Simulation summary

PBEsol gives LaRu2SiAs [I4mm] a cell volume per atom of 18 Å3/atom.

PBEsol+SOC predicts that NiAs-type IrSn [P63/mmc] has a density of states within about 0.2 eV of the Fermi energy of 0.445 states/eV per atom and an average electron speed at the Fermi level of 6.901 10⁵ m/s.

HISS predicts that the (110) surface of La4SbSe2S [Imma] (15.2 Å film) has a work function of 2.6 eV.

HSE06 predicts that NbSnPb [Cc] has a computed E_gap of 0.0 eV.

HSE06 predicts that BaRh2Zn [R3m] has a density of states within about 0.2 eV of the Fermi energy of 0.383 states/eV per atom and an average electron speed at the Fermi level of 5.041 10⁵ m/s.

r2SCAN gives Ca substituting for Ba in Ba2Nb5O9 [P4/mmm] (1 in 4) a unit cell dimension a of 4.170 Å, a length of lattice vector c of 12.16 Å, a ⟨dNN⟩ (dopant site, 12-fold coordination) of 2.891 Å and a relative change in mean atomic volume of -1.135 %.

r2SCAN predicts that iridium-site iron in Ba2IrO6 [P63mc] (site fraction 1/4) has a unit cell dimension a of 5.743 Å, a length of lattice vector c of 9.252 Å, a ⟨dNN⟩ (dopant site, 6-fold coordination) of 1.809 Å and a relative change in mean atomic volume of 0.222 %.

PBEsol gives Bi substituting for Mo in Ti4MoC4N [R-3m] (1 in 4) a density of states within about 0.4 eV of the Fermi energy of 0.337 states/eV per atom.

HSE06 predicts that a neutral Ta-on-V antisite in TaNb2VN4 [P-6m2] (32-atom cell) has a density of states within about 0.4 eV of the Fermi energy of 0.050 states/eV per atom.

HSEsol predicts that silicon-site indium in PtPdSi [P4/nmm] (site fraction 1/8) has a density of states within about 0.4 eV of the Fermi energy of 0.107 states/eV per atom.

r2SCAN+D3(BJ)-ATM predicts that BaGaAl [P-6m2] has a cell volume per atom of 30 Å3/atom.

r2SCAN+D3(BJ) gives ZrSn2S2Se4 [Cm] a computed E_gap of 0.6 eV.

HSE06 gives a (100) slab of Ba3Pd4Zn4 [I-43m] (film thickness 7.9 Å) a computed E_gap of 0.0 eV.

HSE06 gives Ga6As5Sb [Cm] a cell volume per atom of 24 Å3/atom.

r2SCAN predicts that Ca2Rh2Zn [C2/c] has a formation energy per atom of -0.5 eV atom⁻¹.

HSE06 predicts that Ta substituting for Sn in D019 Ti3Sn [P63/mmc] (1 in 6) has a density of states within about 0.4 eV of the Fermi energy of 0.713 states/eV per atom.

optB88-vdW gives a neutral carbon interstitial in Mg3RhAg [Cmcm] (periodic cell with 30 atoms) a density of states within about 0.4 eV of the Fermi energy of 0.390 states/eV per atom.

r2SCAN gives LaBi3In4O12 [Pm] a cell volume per atom of 14 Å3/atom.

HISS predicts that the (0001) surface of Ta3Te4 [P63/m] (8.9 Å film) has a density of states within about 0.2 eV of the Fermi energy of 0.345 states/eV per atom.

vdW-DF3-opt2 gives a slab model of the (100) surface of CaPd2Sn (ca. 8 Å thick, in the ordered crystal's own setting) a work function of 3.6 eV.

MACE-MPA-0 (machine-learned potential) gives silicon-site germanium in CaFe2Si2 [I4/mmm] (site fraction 1/10) a substitution energy E_sub of 0.4 eV.

BEEF-vdW predicts that Ca substituting for Ta (7-fold site) in Ta3B4 [Immm] (1 in 15) has a density of states within about 0.4 eV of the Fermi energy of 0.229 states/eV per atom.

WC gives CmCdO2 [P4/mmm] (remark: doubtful) a density of states within about 0.4 eV of the Fermi energy of 0.767 states/eV per atom and a spin polarization around the Fermi energy of -72.46 %.

evGW0@r2SCAN gives an isolated sheet of HRhS2 [Pmn21] (1L) a computed minimum direct energy gap of 1.791 eV.